{"compound": "Co3Ni2Si10", "space_group": "C2/m", "system": "+3% uniaxial strain along [010], other dimensions held", "method": "DFT-PBE", "average nearest-neighbor distance [Å]": 2.323, "smallest first-neighbour distance of nickel [Å]": 2.343, "maximum first-shell Ni–neighbour separation r_max [Å]": 2.382}
{"compound": "trigonal Cu1 O2 Zn1", "space_group": "P3m1, #156", "method": "optB86b-vdW", "remark": "doubtful: it includes the strain energy of another functional's geometry", "ΔE_f [eV atom⁻¹]": -1.04}
{"compound": "Cd1 F2", "system": "two-dimensional structure, biaxially strained in plane by +3%", "method": "DFT-r2SCAN", "remark": "doubtful", "direction-averaged hole mass m_h (harmonic mean) [m0]": 2.520}
{"compound": "rhombohedral Al2 Ba1 Hf1 O6", "space_group": "R32, #155", "method": "r²SCAN+rVV10", "direction-averaged hole mass m_h (harmonic mean) [m0]": 1.049}